Simulation summary

When an O atom (neighbours Zn at 1.95 Å (which has 4 O), Zn at 2.05 Å (5 O), In at 2.14 Å (4 O), In at 2.27 Å (6 O); 1.93 Å from the defect) at an O vacancy (charge +2; the missing O was bonded to 1 In and 3 Zn; nearest metals Zn at 2.3 Å, In at 2.3 Å, Zn at 2.6 Å, Zn at 2.7 Å and Zn at 2.7 Å) in amorphous In-Zn oxide (In:Zn = 1:3) is calculated with HSE06 ΔSCF on r2SCAN geometries (remark: not checked against measurements; a learned potential made the glass; without the cell's charged background, about 0.2 eV higher per unit of positive charge), the core-electron binding energy shift ΔCEBE of O 1s from the O mean in the defect-free film is 0.38 eV.
We ran rev-vdW-DF2 on CH3O adsorbed on Al/Cu-terminated η2-CuAl(001) (axes b < c < a) and found that its closest O(ads)–Al(surf) contact is 1.95 Å, its C–H bond distance in the adsorbate is 1.10 Å and its C–O bond distance in the adsorbate is 1.44 Å.